First-principles data

NaGaSbH (No. 186) | SevenNet-l3i5 (machine-learned potential) | GH: 9.74 GPa | Young's modulus E in the Hill approximation: 25.35 GPa | C11: 43.65 GPa | C12: 18.31 GPa | C13: 11.59 GPa | C33: 28.32 GPa
BiInF6 (No. 148) | PET-MAD-S 1.6 (machine-learned potential) | GH: 13.84 GPa | Young's modulus E in the Hill approximation: 32.52 GPa | C11: 26.27 GPa | C12: 0.38 GPa | C13: 19.06 GPa | C33: 59.08 GPa
Ta4Rh4As3P (No. 6) | PET-OMat-S (machine-learned potential) | GH: 48.12 GPa | Young's modulus E in the Hill approximation: 133.9 GPa | Poisson's ratio (Hill): 0.391 | longitudinal sound velocity vl (polycrystalline): 4.621 km s⁻¹ | vt (polycrystal): 1.956 km s⁻¹ | Debye temperature from elastic constants: 265.2 K
Tl2MnSnTe4 (I-42m) | MACE-MPA-0 (machine-learned potential) | GH: 8.85 GPa | Young's modulus E in the Hill approximation: 23.21 GPa | Poisson's ratio (Hill): 0.312 | longitudinal sound velocity vl (polycrystalline): 2.212 km s⁻¹ | vt (polycrystal): 1.157 km s⁻¹ | Debye temperature from elastic constants: 118.6 K
Cs2MgClI3 (No. 71) | GGA-PBEsol | GH: 5.78 GPa | Young's modulus E in the Hill approximation: 15.45 GPa | Poisson's ratio (Hill): 0.335 | longitudinal sound velocity vl (polycrystalline): 2.365 km s⁻¹ | vt (polycrystal): 1.177 km s⁻¹
WRhNi2 (No. 139) | PET-OMat-S (machine-learned potential) | GH: 98.70 GPa | Young's modulus E in the Hill approximation: 260.9 GPa | C11: 336.1 GPa | C12: 232.6 GPa | C13: 183.5 GPa | C33: 329.2 GPa
Zr3Ta3In2 (I4mm), on the lattice of Ta3Nb3In2 | MACE-MPA-0 (machine-learned potential) | GH: 46.40 GPa | Young's modulus E in the Hill approximation: 129.1 GPa | C11: 282.6 GPa | C12: 141.9 GPa | C13: 168.1 GPa | C33: 258.2 GPa
PdNiCuIn (No. 47) | SevenNet-0 (machine-learned potential) | GH: 31.44 GPa | Young's modulus E in the Hill approximation: 87.73 GPa | Poisson's ratio (Hill): 0.395 | longitudinal sound velocity vl (polycrystalline): 4.307 km s⁻¹ | vt (polycrystal): 1.792 km s⁻¹ | Debye temperature from elastic constants: 247.1 K
CsKMgPb (P21/m) | r²SCAN | GH: 6.17 GPa | Young's modulus E in the Hill approximation: 15.71 GPa | Poisson's ratio (Hill): 0.273 | longitudinal sound velocity vl (polycrystalline): 2.286 km s⁻¹ | vt (polycrystal): 1.278 km s⁻¹
Ru5Mn3 (No. 139) | MACE-MPA-0 (machine-learned potential) (remark: not the ground state) | GH: 121.7 GPa | Young's modulus E in the Hill approximation: 305.2 GPa | C11: 317.4 GPa | C12: 118.2 GPa | C13: 166.8 GPa | C33: 330.5 GPa
Zn2PtSn (No. 36) | MACE-MPA-0 (machine-learned potential) | GH: 10.20 GPa | Young's modulus E in the Hill approximation: 29.37 GPa | Poisson's ratio (Hill): 0.440 | longitudinal sound velocity vl (polycrystalline): 3.070 km s⁻¹ | vt (polycrystal): 1.008 km s⁻¹ | Debye temperature from elastic constants: 129.4 K
V2PdAu (No. 123) | PET-OMat-S (machine-learned potential) | GH: 83.36 GPa | Young's modulus E in the Hill approximation: 215.3 GPa | C11: 230.3 GPa | C12: 165.5 GPa | C13: 115.4 GPa | C33: 296.1 GPa
Fe3InSn2 (No. 191) | MACE-MPA-0 (machine-learned potential) (remark: not the ground state) | GH: 45.21 GPa | Young's modulus E in the Hill approximation: 116.6 GPa | C11: 160.9 GPa | C12: 79.34 GPa | C13: 45.16 GPa | C33: 171.5 GPa
ScNi2Al5 (No. 71) | MACE-MPA-0 (machine-learned potential) | GH: 48.08 GPa | Young's modulus E in the Hill approximation: 124.2 GPa | Poisson's ratio (Hill): 0.292 | longitudinal sound velocity vl (polycrystalline): 6.445 km s⁻¹ | vt (polycrystal): 3.496 km s⁻¹ | Debye temperature from elastic constants: 463.9 K
K4Co7O16 (No. 4) | PET-OMat-S (machine-learned potential) | GH: 23.84 GPa | Young's modulus E in the Hill approximation: 62.95 GPa | Poisson's ratio (Hill): 0.320 | longitudinal sound velocity vl (polycrystalline): 4.782 km s⁻¹ | vt (polycrystal): 2.460 km s⁻¹ | Debye temperature from elastic constants: 349.9 K
VFeCoGe (No. 99) | MACE-MPA-0 (machine-learned potential) | GH: 41.20 GPa | Young's modulus E in the Hill approximation: 113.3 GPa | C11: 156.8 GPa | C12: 147.1 GPa | C13: 125.3 GPa | C33: 270.1 GPa
TiPt2Al (No. 123) | PET-OMat-S (machine-learned potential) | GH: 61.95 GPa | Young's modulus E in the Hill approximation: 166.5 GPa | C11: 214.9 GPa | C12: 135.3 GPa | C13: 168.3 GPa | C33: 252.9 GPa
Tl2CuCl2Br2 (No. 139) | MACE-MPA-0 (machine-learned potential) | GH: 3.52 GPa | Young's modulus E in the Hill approximation: 9.73 GPa | C11: 19.23 GPa | C12: 17.79 GPa | C13: 9.05 GPa | C33: 18.53 GPa
Ca (No. 139) | MEAM (force field) (remark: doubtful) | GH: 14.63 GPa | Young's modulus E in the Hill approximation: 34.60 GPa | C11: 29.72 GPa | C12: 12.34 GPa | C44: 20.75 GPa | Poisson's ratio (Hill): 0.182; vs experiment: Ca (Fm-3m): shear modulus = 7.35 GPa, Young's modulus = 20.7 GPa; Ca (fcc, Fm-3m): Poisson's ratio = 0.31 (polycrystal, derived from measured elastic moduli)
VPd6In (No. 123) | MACE-MPA-0 (machine-learned potential) | GH: 66.54 GPa | Young's modulus E in the Hill approximation: 174.6 GPa | C11: 214.8 GPa | C12: 128.3 GPa | C13: 122.8 GPa | C33: 217.4 GPa
Rh4Sb4SeS3 (No. 146) | SevenNet-0 (machine-learned potential) | GH: 28.99 GPa | Young's modulus E in the Hill approximation: 80.11 GPa | C11: 154.3 GPa | C12: 96.53 GPa | C13: 94.14 GPa | C33: 138.7 GPa
VMoPtNi (No. 47) | MACE-MPA-0 (machine-learned potential) | GH: 109.1 GPa | Young's modulus E in the Hill approximation: 282.7 GPa | Poisson's ratio (Hill): 0.296 | longitudinal sound velocity vl (polycrystalline): 5.568 km s⁻¹ | vt (polycrystal): 2.998 km s⁻¹ | Debye temperature from elastic constants: 416.4 K
Ag2UF6 (No. 189) | PBEsol+U | GH: 10.85 GPa | Young's modulus E in the Hill approximation: 31.06 GPa | largest atomic spin magnetic moment: 1.681 Bohr magnetons | Poisson's ratio (Hill): 0.431 | longitudinal sound velocity vl (polycrystalline): 3.428 km s⁻¹ | vt (polycrystal): 1.194 km s⁻¹
Rh4BiP3S4 (P1), P1 order with 42% unlike pairs | PET-OMAD-S+D3(BJ) (machine-learned potential) | GH: 89.98 GPa | Young's modulus E in the Hill approximation: 228.6 GPa | maximum zone-centre vibrational frequency of the computational cell: 473.3 1/cm | total-energy difference E − E(ordered R3): -10.58 meV atom⁻¹ | Poisson's ratio (Hill): 0.270 | longitudinal sound velocity vl (polycrystalline): 6.159 km s⁻¹
Sc4Ru2NiGa (R-3m) | SevenNet-0 (machine-learned potential) | GH: 30.21 GPa | Young's modulus E in the Hill approximation: 83.77 GPa | C11: 171.7 GPa | C12: 110.5 GPa | C13: 101.6 GPa | C33: 143.7 GPa
CaZnSb2 (I4/mmm) | PET-OMAD-S (machine-learned potential) | GH: 26.46 GPa | Young's modulus E in the Hill approximation: 66.40 GPa | C11: 103.6 GPa | C12: 38.63 GPa | C13: 23.62 GPa | C33: 54.13 GPa
SrCaTiO4 (No. 63), fixed SrCaGeO4 cell | r²SCAN | GH: 93.96 GPa | Young's modulus E in the Hill approximation: 241.0 GPa | Poisson's ratio (Hill): 0.283 | longitudinal sound velocity vl (polycrystalline): 8.225 km s⁻¹ | vt (polycrystal): 4.527 km s⁻¹
WCo6 (I4/mmm) | PET-OMat-S (machine-learned potential) | GH: 95.05 GPa | Young's modulus E in the Hill approximation: 247.4 GPa | C11: 350.0 GPa | C12: 113.7 GPa | C13: 174.0 GPa | C33: 252.9 GPa
BaMg2AgSi (No. 107) | PET-OMAD-S (machine-learned potential) | GH: 24.27 GPa | Young's modulus E in the Hill approximation: 61.36 GPa | C11: 77.33 GPa | C12: 21.85 GPa | C13: 30.97 GPa | C33: 67.95 GPa
HfTiSb (No. 189) | PET-OMAD-S (machine-learned potential) | GH: 45.35 GPa | Young's modulus E in the Hill approximation: 121.2 GPa | C11: 182.3 GPa | C12: 82.32 GPa | C13: 109.4 GPa | C33: 143.6 GPa
CoPdNi6 (No. 187) | EAM (force field) | GH: 64.23 GPa | Young's modulus E in the Hill approximation: 170.2 GPa | C11: 276.7 GPa | C12: 140.9 GPa | C13: 91.48 GPa | C33: 265.0 GPa
Hf3ZrCN2 (R3m) | PET-OMAD-S (machine-learned potential) | GH: 103.5 GPa | Young's modulus E in the Hill approximation: 261.8 GPa | C11: 351.3 GPa | C12: 108.5 GPa | C13: 101.0 GPa | C33: 349.2 GPa